Task: estimate the r2SCAN result for an O atom (bonded to 4 Zn; 3.85 Å from the defect) at interstitial H (charge +1; as a hydroxyl; nearest metals Zn at 2.4 Å, Zn at 2.4 Å, Zn at 2.5 Å, Zn at 2.6 Å and Zn at 2.8 Å) in amorphous Ga-Zn oxide (Ga:Zn = 1:5) (remark: not checked against measurements; a learned potential made the glass; includes a lasting rearrangement of the glass; without the cell's charged background, about 0.2 eV higher per unit of positive charge; with the core hole its sign may differ).
Answer: initial-state contribution to the O 1s binding energy shift from the average over O atoms in the defect-free film 0.01 eV and change in the atom's initial-state O 1s binding energy on introducing the defect -0.02 eV